{"formula": "Co", "sg": "P63/mmc", "case": "cleavage through a sheet of Pt on Co sites in the (0001) plane, 4.78 Pt per nm² or 1 per 4 primitive cells of the plane, neutral cell, cut between atomic planes 1.98 Å apart", "xc": "r2SCAN+rVV10 on rescaled PBEsol geometries", "remark": "not checked against measurements", "W_sep(with Pt) − W_sep(pure) per Pt atom for rigid cleavage [eV]": -0.50, "maximum traction under rigid separation (estimated at the PBEsol peak-traction opening) [GPa]": 33.8, "estimated change in peak cohesive stress (σ_max − σ_max,pure)/σ_max,pure at the PBEsol peak-traction opening [%]": -8.3}